Calculated properties

Q: What does r2SCAN give for an O atom (bonded to 1 In and 2 Ga at 1.83 to 2.14 Å) in a-In-Ga-O (cation ratio In:Ga = 3:1) (defect-free, quenched sample 4) (remark: such values missed their lab check; a learned potential made the glass)?
A: The C_Q (e²qQ/h) of ¹⁷O is 5.13 MHz and the electric field gradient asymmetry parameter is 0.77.

Task: estimate the r2SCAN result for interstitial C next to interstitial O in diamond cubic Si [Fd-3m] (charge +1, Cs symmetry, local vibrational mode: the 2nd highest of 4).
Answer: fractional contribution of the defect's carbon atom to the kinetic energy of the mode 0.71, kinetic energy distribution (KED) fraction for one silicon atom 1.79 Å from the defect's carbon 0.19, kinetic energy distribution (KED) fraction for one silicon atom 1.77 Å from the defect's oxygen 0.08 and angle between ⟨100⟩ and the displacement of the defect C atom 20 °

Q: What does LAK + Boltzmann transport with a constant mean free path give for the barium copper phosphide BaCu<sub>8</sub>P<sub>4</sub> [I4/m] (r2SCAN structure) (remark: not checked against measurements)?
A: The relative resistivity change in a transverse magnetic field (orbital effect, averaged over three axes, B times mean free path of 100 T nm) is 2.5 %, the relative resistivity change in a transverse magnetic field (orbital effect, averaged over three axes, B times mean free path of 1000 T nm) is 50 %, the orbital Δρ/ρ (B ∥ I, three-axis average, Bℓ = 100 T nm) is 1.3 % and the orbital Δρ/ρ (B ∥ I, three-axis average, Bℓ = 1000 T nm) is 23 %.

Q: What does ωB97M-V//ωB97X-D3(BJ) give for gaseous Mo(CO)3(NH3)⁺ (doublet, cation of: amminetricarbonylmolybdenum)?
A: The electronic energy difference E(quartet) − E(doublet) is 0.33 eV.